* Ni3CoSi4 in R3, rhombohedral: DFT-LDA (remark: doubtful: the average over energy may be far from the value at the Fermi level itself, and can even change the other way) density of states within about 0.4 eV of the Fermi level 0.357 states/eV per atom
* Mg2Au3 in P-3m1, trigonal, (0001) face, 11.2 Å slab: PBE+D3(BJ) work function 3.55 eV
* WSSe, neutral S-on-W antisite defect (S_W) in a sheet, periodic cell with 36 atoms: r²SCAN height between the outermost atoms 3.333 Å, mean outward shift of the defect site's first shell of neighbours 0.076 Å, largest shift of a host atom 0.187 Å
* Mg2Zn2S3Se in Pmm2: r²SCAN (remark: doubtful) hole mass (harmonic mean over directions) 0.811 m_e
* PbBrI in R3m, rhombohedral: HSE06@PBE calculated smallest direct gap 3.089 eV
* SnPdTh in F-43m, cubic: TPSS (remark: doubtful: it includes the strain energy of another functional's geometry) formation energy -0.86 eV/atom
* Nb3Sb in P42/mmc, tetragonal, neutral C interstitial defect (C_i), (001) biaxial strain ε = -2.4%, 32-atom cell, Nb-rich limit: r2SCAN+SOC (remark: doubtful: it includes the strain energy of another functional's geometry) formation energy 2.94 eV
* Hf2ZrNb2S10 in P1: r2SCAN+D3(BJ) density of states within about 0.4 eV of the Fermi level 0.297 states/eV per atom
* β1-AlCu3 in Fm-3m, cubic, (1 1 0) face, 4.1 Å slab: GGA-PBE mean distance to the nearest neighbour 2.536 Å, distance between the film's outermost nuclei 2.301 Å, shortest distance between two atoms 2.536 Å
* AuPt in R-3m, rhombohedral, (10-10) face, 4.9 Å slab: r²SCAN (remark: doubtful: it includes the strain energy of another functional's geometry) surface energy 1.36 J/m2
* Ga2Al3Sb5 in Cm: HSE06@PBE calculated widest gap near the Fermi level 1.148 eV, calculated gap between filled and empty levels 1.148 eV
* TiAl in Pmmm, Ga substituting for Al (next to 7 Al and 5 Ti), 1 in 12: DFT-LDA density of states within about 0.4 eV of the Fermi level 0.980 states/eV per atom
* AlCo2Ta in P4/mmm, tetragonal: PET-OMat-S (machine-learned potential) bulk modulus 191 GPa
* Sn3Ge3H2, two-dimensional crystal, H → Br in the outermost H layer: PBEsol+D3 calculated band gap 0.00 eV
* LuLaPt2Bi2 in R3m, Pb substituting for Bi (4-fold site), 25% Pb: LAK (remark: doubtful) density of states within about 0.4 eV of the Fermi level 0.282 states/eV per atom
* LuYF6 in P2/m, monoclinic, neutral vacancy on the Y sublattice (V_Y), periodic cell with 32 atoms: GGA-PBE net spin moment of the cell 2.969 μB, largest spin moment on one atom 0.604 μB
* Fe2Ni3Al5 in C2/m, (010) surface, 5.9 Å film: GGA-PBEsol (remark: doubtful) mean distance to the nearest neighbour 2.429 Å, distance between the film's outermost nuclei 4.220 Å, shortest distance between two atoms 2.393 Å
* Pd2HgCoO4 in C2/m, (100) surface, 11.8 Å film: PET-OMAD-S (machine-learned potential) surface energy 1.58 J/m2
* NbTaN2 in P-6m2, hexagonal: PET-OMAD-S (machine-learned potential) shear modulus (Hill average) 193.5 GPa, Young's modulus (Hill average) 479.6 GPa, elastic constant C11 539.1 GPa, elastic constant C12 177.5 GPa, elastic constant C13 159.9 GPa, elastic constant C33 695.8 GPa
* ZrW2N3 in Cmc21: GGA-PBEsol volume 10.6 Å³/atom
* ZrHfN2 in Pmmn, orthorhombic: PET-OMAD-S (machine-learned potential) lowest optical phonon at the zone centre (negative if imaginary) 132.0 cm⁻¹
* Ti4Al3Si4Ge in C2: r²SCAN formation energy -0.40 eV/atom
* cubic TiC, (0 0 1) face, 8.6 Å slab: vdW-DF-C09 (remark: doubtful: it includes the strain energy of another functional's geometry) surface energy 2.27 J/m2; vs experiment: TiC (Fm-3m): mean surface energy = 1.19 J/m² (face)
* ZrHfN in Pmn21, orthorhombic: DFT-LDA density of states within about 0.4 eV of the Fermi level 0.487 states/eV per atom